Calculated properties

Within vdW-DF3-opt1, the neutral Snᵢ defect in CaLaInSn (space group F-43m, #216) (32-atom host supercell) is found to have a density of states N(E) averaged over approximately E_F ± 0.4 eV of 0.659 states/eV per atom.

Within OFR2, Cu₆As₂PS₇ (space group Pm, #6) (distant pair) is found to have a density of states N(E) averaged over approximately E_F ± 0.4 eV of 0.326 states/eV per atom.

Within r2SCAN, SrNiCu₂ (space group R3m, #160) is found to have a density of states N(E) averaged over approximately E_F ± 0.4 eV of 0.496 states/eV per atom.

Within PBEsol, the Sn_Bi defect in U₃Bi₄ (space group I-43d, #220) (x_Sn = 6.25%) is found to have a density of states N(E) averaged over approximately E_F ± 0.4 eV of 2.789 states/eV per atom, a spin polarisation near the Fermi level of 79.52 %, a total spin moment m_s of the cell of 25.37 μB and a largest on-site spin moment of 2.014 μB.

Within PBEsol, the neutral V_C defect (next to 2 C) in GeSi₈C₃ (space group Pmm2, #25) (48-atom host supercell) is found to have a density of states N(E) averaged over approximately E_F ± 0.4 eV of 0.279 states/eV per atom.

Within r2SCAN, a neutral Ti vacancy (site 5 of 6) in Ti2CN (space group P3m1) (48-atom cell) is found to have a density of states N(E) averaged over approximately E_F ± 0.4 eV of 0.230 states/eV per atom.

The Ga_Sc defect in AlB2-type ScB₂ (space group P6/mmm, #191) (x_Ga = 12.5%) was studied in PBEsol, where its density of states N(E) averaged over approximately E_F ± 0.4 eV equals 0.288 states/eV per atom.

Within GFN1-xTB (tight binding), Zr₂AgSe₄ (space group I4₁/amd, #141) is found to have a density of states N(E) averaged over approximately E_F ± 0.4 eV of 1.938 states/eV per atom.

Ag₄Cu₅ (space group Cm, #8) was studied in PBEsol, where its density of states N(E) averaged over approximately E_F ± 0.4 eV equals 0.293 states/eV per atom.

Within r2SCAN+SOC, the Ba_Sr defect (18-fold site) in Sr₅InAl₈ (space group R-3m, #166) (1/20 substitution) is found to have a density of states N(E) averaged over approximately E_F ± 0.4 eV of 0.420 states/eV per atom.

The W_Pd defect in kotulskite (PdTe) (space group P6₃/mmc, #194) (1/16 substitution) was studied in r2SCAN+SOC, where its density of states N(E) averaged over approximately E_F ± 0.4 eV equals 0.573 states/eV per atom.

Pd substituting for Co in Co2B (space group I4/mcm) (1 in 16) was studied in HSE06 (remark: doubtful: the cells may be in different spin or electronic states, so their differences needn't come from the stated change), where its density of states N(E) averaged over approximately E_F ± 0.4 eV equals 0.184 states/eV per atom, its spin polarisation near the Fermi level equals 25.44 %, its total spin moment m_s of the cell equals 23.31 μB and its largest on-site spin moment equals 2.046 μB.